When Bi3SbSe2Te4 in R3m, #160 (-0.75% uniaxial strain along [1-100]) is calculated with r2SCAN+D3(BJ), the lowest optical phonon at the zone centre (negative if imaginary) is 15.92 cm⁻¹. We ran GGA-PBEsol on AlB2-type HfB2 in P6/mmm, #191 (+2.25% biaxial strain in the (10-10) plane) and found that its calculated band gap is 0.00 eV. In experiments on unstrained HfB2 (P6/mmm), the band gap is 0 eV (a metal, no gap). We ran HSE on TaNb2Ga in P4/mmm, #123 and found that its lowest optical phonon at the zone centre (negative if imaginary) is 152.0 cm⁻¹. When Zr2PdZn in P4/mmm, #123 is calculated with LDA, the volume is 17.4 Å³ per atom. We ran WC on Zr3InN in Pmmm, #47 and found that its calculated band gap is 0.00 eV. We ran GGA-PBEsol on ScRh2NiB in P4/mmm, #123 (-1.5% biaxial strain in the (110) plane) and found that its volume is 12.6 Å³ per atom. When BSe in R-3m, #166 (+0.8% biaxial strain in the (0001) plane) is calculated with rev-vdW-DF2 (remark: without LO-TO splitting), the highest zone-center phonon is 1027 cm⁻¹. We ran r²SCAN on Ta2Se3 in P21/m (-2% biaxial strain in the (010) plane) and found that its longest distance from Se to its first shell of neighbours is 2.962 Å and its strain normal to the (010) plane is 1.508 %.